crystal & case & method & remark & isotropic hyperfine interaction constant for the osmium-189 nucleus [MHz] \\
\hline
monoclinic hafnium dioxide & Os incorporated on the Hf sublattice ($\mathrm{Os_{Hf}}$), charge +3, spin 1/2, about C1 symmetry, nucleus: Os with 7 O at 1.83 to 2.16 Å, part of the defect and with the most spin & PBEsol on HSE06 geometries & transition-metal guests' couplings missed their lab check; much of the isotropic part may be the PAW potential's error; the PAW potential made test molecules' isotropic parts too large; the orbital term is left out, and may be large; the isotropic part lacks core polarization & -180 \\